DFT results

Task: estimate the HISS result for N replacing O near the interface of an amorphous SiO2 layer on amorphous InGaZnO4 (1.3 Å into the amorphous InGaZnO4 from interface 1, at a site bonded to 1 Ga + 2 In, Fermi level at the VBM of amorphous InGaZnO4, against N2 molecules and O2 molecules) (remark: one site in one model; not converged with the cell's size; not checked against measurements).
Answer: formation energy (q = +1) 3.20 eV

Q: What does rev-vdW-DF2 give for CH2 on acac-precovered Ru(0001) (2.5 acac/nm²) (1.59 nm² cell, acac: acetylacetonate) (remark: this method missed its lab check on clean surfaces)?
A: The E_f (vs. CH4(g), H2(g)) is 0.61 eV.